Calculated properties

MoZr$_4$C$_4$ (space group I4/m)
functional: PBEsol+DMFT
long-time d-shell moment in the paramagnet (maximum over sites): 0.178 Bohr magnetons
max. instantaneous d moment: 1.754 Bohr magnetons

KBiS$_2$ (potassium bismuth disulfide) (space group P$\bar{3}$m1), (10$\bar{1}$0) surface, 10.5-Å-thick slab
functional: r²SCAN
ionization potential (IP): 5.13 eV

D019 InTi$_3$, Pb atom occupying a Ti lattice site (PbTi), 1/18 substitution
functional: GGA-PBEsol
substitution energy: 0.76 eV

Zn$_4$CdSeTe$_4$ (space group Cm), neutral Te vacancy (VTe) (site 4 of 4), 30 atoms per supercell, pure elements as reference
functional: PBEsol+D3(BJ)
remark: doubtful: it includes the strain energy of another functional's geometry
ΔE$_f$: 3.67 eV

Co$_4$Ca$_4$BC$_3$ (space group I4mm)
functional: SevenNet-0 (machine-learned potential)
mean atomic volume: 16.9 Å³ per atom

Ti2AlSn (space group P4/mmm), Mo substituting for Ti, 1 in 16
functional: GGA-PBEsol
N(E) within ~0.4 eV of E$_F$: 0.751 states/eV per atom

CsMgBi (space group P4/nmm), (100) surface, 12.5 Å film
functional: BLYP+D3(BJ)
ionization potential (IP): 2.50 eV

Al$_3$Co$_2$ (space group R$\bar{3}$m), (10$\bar{1}$1) surface, 4.7-Å-thick slab
functional: HSE12
calculated E$_g$: 0.00 eV

Zr8Se3S (space group Imm2)
functional: PET-OMAD-S (machine-learned potential)
Hill-averaged shear modulus G$_H$: 49.84 GPa
Hill-averaged Young's modulus: 129.2 GPa
highest Gamma-point phonon wavenumber of the calculated cell: 284.9 1/cm
Zr$_2$S–Zr$_2$Se mixing energy (P63/mmc endmembers as reference): 6.741 meV/atom
polycrystalline Poisson's ratio ν (Hill average): 0.296
polycrystalline longitudinal elastic wave velocity v$_l$: 5.082 km s⁻¹

Sn$_2$In$_3$CoCa$_3$ (space group P$\bar{6}$2m), Cd atom occupying a Sn lattice site (CdSn), 1/6 substitution
functional: PET-OMat-S (machine-learned potential)
substitution energy: 0.35 eV

NdP (space group Fm-3m), (001) surface, 8.7 Å film
functional: r²SCAN
surface formation energy: 0.74 J/m^2

GaBP2 (space group P-4m2), Bi substituting for P, 1 in 16
functional: r²SCAN
a: 3.526 angstrom
lattice parameter c: 5.194 angstrom
average distance from the dopant site to its 4 nearest neighbors: 2.453 angstrom
relative change in mean atomic volume: 3.271 %

InZnPd$_2$ (space group Fm$\bar{3}$m)
functional: HSE
N(E) within ~0.4 eV of E$_F$: 0.273 states/eV per atom

TaHf$_7$C$_6$N$_2$ (space group Cm), neutral Ta-on-Hf antisite (TaHf) (site 6 of 7), 48 atoms per supercell, pure elements as reference
functional: GAM
remark: doubtful: it includes the strain energy of another functional's geometry
ΔE$_f$: 0.61 eV

In6N5As (space group Cm), neutral N vacancy (site 3 of 3), 36-atom cell, from the pure elements
functional: SevenNet-l3i5 (machine-learned potential)
ΔE$_f$: 0.82 eV

Ga$_3$AgPt$_4$La$_2$ (space group P$\bar{4}$m2)
functional: optB88-vdW
N(E) within ~0.4 eV of E$_F$: 0.538 states/eV per atom

Ru$_3$MnTa$_2$ (space group P4/mmm)
functional: PBEsol+DMFT
long-time d-shell moment in the paramagnet (maximum over sites): 3.802 Bohr magnetons
max. instantaneous d moment: 3.925 Bohr magnetons

Sc$_2$YO$_4$ (space group Cmcm), P atom occupying an O lattice site (PO) (next to 2 Sc and 2 Y), 1/24 substitution
functional: r²SCAN
substitution energy: 5.45 eV

RhRuZrMg (space group F$\bar{4}$3m), (110) surface, 6.7-Å-thick slab
functional: HSE
E$_{vac}$ − E$_F$: 4.28 eV

CdMgS$_2$ (space group P3m1), neutral Mg vacancy (VMg) (site 1 of 3), 48 atoms per supercell, pure elements as reference
functional: BEEF-vdW
remark: doubtful: it includes the strain energy of another functional's geometry
ΔE$_f$: 5.82 eV

Ga4BAs4Sb (space group R3m), (11-20) surface, 3.9 Å film
functional: HSE
calculated E$_g$: 2.14 eV

BiYSb$_4$O$_8$BrCl (space group I4mm)
functional: GGA-PBEsol
static dielectric constant ε$_0$: 46.8

Au2BrI, Cl substituting for I in a sheet, 1 in 9
functional: rMS-RPBEl
remark: doubtful
ionization potential (IP): 4.75 eV

Co$_2$RuGeSi$_2$ (space group P4mm), (110) surface, 4.1-Å-thick slab
functional: GGA-PBEsol
E$_{vac}$ − E$_F$: 5.03 eV